Ni2 S1 Se1 (space group P-6m2) by r2SCAN+rVV10 => calculated bandgap energy 0.43 eV
cubic elpasolite Cs2NaEuF6 by r2SCAN+rVV10 => calculated bandgap energy 0.94 eV
Ba2 Fe4 O11 Sm2 (space group P4/mmm) by HSE06 hybrid DFT (remark: 4f levels left out) => calculated bandgap energy 2.83 eV
Ba1 Ga5 Si3 (space group Pbcm) by r2SCAN meta-GGA => calculated bandgap energy 0.00 eV
W1 Zr1 (space group Fd-3m) by r2SCAN meta-GGA => calculated bandgap energy 0.00 eV
F6 N1 O5 P1 Zr2 (space group I41md), start: HSE06 by GW (G0W0 from HSE06) => calculated bandgap energy 6.39 eV
Ca1 Li8 Mg7 P8 (space group F-43m) by r2SCANh => calculated bandgap energy 2.42 eV
CaIn3Ge4 (space group P-3m1) by r2SCAN meta-GGA => calculated bandgap energy 0.00 eV
Be1 Ca1 Si1 (space group P4/nmm) by HSE06 hybrid DFT => calculated bandgap energy 0.00 eV
RbLi(NO3)2 (space group P-4m2) by HSE06 hybrid DFT => calculated bandgap energy 5.41 eV
Ce2 H6 La1 (space group Immm) by HSE06 hybrid DFT => calculated bandgap energy 0.00 eV
YBiOS2 (space group P4/nmm) by HSE06 with spin-orbit coupling => calculated bandgap energy 0.53 eV
As8 Sn3 (space group I213) by r2SCAN meta-GGA => calculated bandgap energy 1.93 eV
S1 Se2 (space group C2) by HSE06 hybrid DFT => calculated bandgap energy 2.05 eV
Mn2 Na2 O7 Si2 (space group P21/c) by r2SCAN+U => calculated bandgap energy 2.91 eV
C2 Mn6 N1 (space group I41/amd) by r2SCAN+rVV10 => calculated bandgap energy 0.00 eV
B1 Co2 (space group Pnma) by r2SCAN meta-GGA => calculated bandgap energy 0.00 eV [experiment: B1 Co2 (I4/mcm): band gap = 0 eV (a metal, no gap)]
Al2 Ge2 O7 (space group P-1) by HSE06 hybrid DFT => calculated bandgap energy 5.52 eV
Be2 O4 V1 (space group Cmce) by r2SCAN+U => calculated bandgap energy 1.46 eV
C2 Mg19 N7 O1 S2 Sb1 (space group P63/mmc) by HSE06 hybrid DFT => calculated bandgap energy 1.53 eV
As1 Mg6 (space group Pm) by r2SCAN meta-GGA => calculated bandgap energy 0.00 eV
Fe2CoNi (space group Fm-3m) by r2SCAN meta-GGA => calculated bandgap energy 0.00 eV
Fe2 Ge7 Ru1 (space group I4/mmm) by r2SCAN meta-GGA => calculated bandgap energy 0.00 eV
Al1 As1 O4 (space group I-4) by r2SCAN+rVV10 => calculated bandgap energy 5.32 eV